Calculated properties

[hybrid DFT (HSE06)] Be₂Hf [P6/mmm, No. 191], (112̄0) surface, 3.8 Å film: vacuum work function = 4.24 eV
[vdW-DF-C09] TaMo₃S₄Se₄, N incorporated on the S sublattice (N_{S}) (site 2 of 4) in a sheet, 1 in 12 (remark: doubtful): vacuum work function = 5.56 eV
[hybrid DFT (HSE06)] Nb8In [I4/mmm], (100) surface, 14.7 Å film: vacuum work function = 3.84 eV
[DFT (r2SCAN)] Hf₄C₂AsSe [P6̄m2, No. 187], (112̄0) surface, 5.1 Å film: vacuum work function = 3.74 eV
[DFT (PBEsol)] RhNi₃, (100) slab, about 8 Å thick ({0001} on the underlying hexagonal axes), with Co for the outermost Ni: vacuum work function = 5.23 eV
[HISS] Y5AuTe4, (001) film, about 9 Å thick (on the ordered crystal's own axes) (remark: doubtful: this k-mesh is coarse for a metal): vacuum work function = 3.11 eV
[HISS] Ba₄Sr₂Ca₃ [C2/m, No. 12], (010) surface, 7.0 Å film: vacuum work function = 2.52 eV
[DFT (r2SCAN)] NiVO₄ [C2/m, No. 12], (001) surface, 12.0 Å film (remark: doubtful): vacuum work function = 6.85 eV
[r2SCAN+rVV10] MoGeO₂ [R3̄m, No. 166], (112̄0) surface, 8.4 Å film: vacuum work function = 3.76 eV
[r2SCAN+SOC] PdAu₃In [Cmcm, No. 63], (110) surface, 8.0 Å film: vacuum work function = 4.76 eV
[BLYP] Ca₂Zn₃ [Immm, No. 71], (100) surface, 8.8 Å film: vacuum work function = 1.91 eV
[DFT (r2SCAN)] Nb₆Ni₇ [R3̄m, No. 166], (101̄1) surface, 4.1 Å film: vacuum work function = 4.12 eV
[DFT (PBEsol)] HfTa₃C₂As₂ [P3m1, No. 156], (112̄0) surface, 5.0 Å film: vacuum work function = 4.22 eV
[DFT (PBEsol)] Au2SnBi [Pmmn], (001) surface, 7.8 Å film: vacuum work function = 4.34 eV
[HSEsol] PdNi₄, (110) slab, about 8 Å thick ({210} on the underlying cubic axes), with Fe for the outermost Ni: vacuum work function = 3.64 eV
[BEEF-vdW] CeRh₂B₂C [I4/mmm, No. 139], (100) surface, 5.7 Å film: vacuum work function = 4.22 eV